Computed values

## C-for-Si substitution in the near-interface region of the SiO2/4H-SiC(11-20) stack, mixed C/O coordination (1 C, 3 O), 0.6 Å inside a-SiO2 from interface 2
hybrid DFT (HSE06) results
remark: one site in one model; a metastable level; this method missed its lab check
+2/+1 trap level above the valence band edge of 4H-SiC: 0.56 eV
+2/+1 defect level measured down from the conduction-band bottom of 4H-SiC: 2.57 eV
defect level (+2/+1) above EV of a-SiO2: 2.68 eV
depth of the (+2/+1) defect level below the conduction band edge of amorphous SiO2: 4.79 eV
+1/0 trap level above the valence band edge of 4H-SiC: 0.24 eV
+1/0 defect level measured down from the conduction-band bottom of 4H-SiC: 2.90 eV